| compound | space group | method | electron effective mass [m0] |
|---|---|---|---|
| LuAsO4 | I41/amd | r2SCAN+rVV10 | 0.43 |